First-principles data

One impact of a neutral 50 eV Ar atom on β-Si3N4(0001) with 6.0 NH2 and 6.0 NH per nm², after 4.0 exchanges per nm² of NH2 for F (incident along the normal, aimed at a point 0.1 Å from the highest Si atom, on a line that passes 0.54 Å from H 0.8 Å above the top and 0.95 Å from N at the top, slab at 0 K, depths below the host's highest atom, negative above it) was studied in r2SCAN molecular dynamics (remark: one trajectory, not a mean), where its kinetic energy (KE) of the substrate atoms at a simulation time of 166.9 fs equals 12.60 eV and its kinetic energy (KE) of the substrate atoms at a simulation time of 328.8 fs equals 6.63 eV.
Within r2SCAN molecular dynamics, one impact of a neutral 25 eV Ar atom on monoclinic HfO₂(-111) after fluorination to a coverage of 18.3 F/nm² (incident at 55° from the normal, on a line that passes 1.61 Å from F 1.2 Å above the top and 1.79 Å from F 0.3 Å above the top, slab at 0 K, depths below the host's highest atom, negative above it) (remark: one trajectory, not a mean) is found to have a kinetic energy (KE) of the substrate atoms at a simulation time of 1.2 fs of 0.00 eV, a kinetic energy (KE) of the substrate atoms at a simulation time of 7.1 fs of 0.00 eV, a kinetic energy (KE) of the substrate atoms at a simulation time of 13 fs of 0.00 eV, a kinetic energy (KE) of the substrate atoms at a simulation time of 18.9 fs of 0.01 eV, a kinetic energy (KE) of the substrate atoms at a simulation time of 24.9 fs of 0.04 eV and a kinetic energy (KE) of the substrate atoms at a simulation time of 30.8 fs of 0.11 eV.
One impact of a neutral 25 eV Ar atom on pristine TiN(100) (incident along the normal, aimed at a point 0.1 Å from the highest Ti atom, on a line that passes 0.10 Å from Ti 0.2 Å below the top and 0.10 Å from N 2.2 Å below the top, slab at 0 K, depths below the host's highest atom, negative above it) was studied in r2SCAN molecular dynamics (remark: one trajectory, not a mean), where its kinetic energy (KE) of the substrate atoms at a simulation time of 1.2 fs equals 0.00 eV, its kinetic energy (KE) of the substrate atoms at a simulation time of 7.1 fs equals 0.00 eV, its kinetic energy (KE) of the substrate atoms at a simulation time of 13 fs equals 0.00 eV, its kinetic energy (KE) of the substrate atoms at a simulation time of 18.9 fs equals 0.00 eV, its kinetic energy (KE) of the substrate atoms at a simulation time of 25.2 fs equals 0.51 eV and its kinetic energy (KE) of the substrate atoms at a simulation time of 29.9 fs equals 6.74 eV.
One impact of a neutral 25 eV Ar atom on F-exchanged α-quartz SiO₂(0001) (9.7 geminal silanols per nm², 6.3 OH→F exchanges per nm²) (incident along the normal, aimed at a point 0.1 Å from the highest Si atom, on a line that passes 1.10 Å from F 0.1 Å above the top and 1.50 Å from O 0.4 Å below the top, slab at 0 K, depths below the host's highest atom, negative above it) was studied in r2SCAN molecular dynamics (remark: the total energy wasn't well conserved; one trajectory, not a mean), where its kinetic energy (KE) of the substrate atoms at a simulation time of 511.8 fs equals 4.10 eV.